Within vdW-DF-C09, NiAs-type molybdenum mononitride is found to have a theoretical band gap of 0.00 eV. Experiment gives MoN (phase not stated) a band gap of 0 eV (a metal, no gap).
monoclinic zirconium tetrachloride in P2/c was studied in vdW-DF-cx, where its theoretical band gap equals 3.46 eV.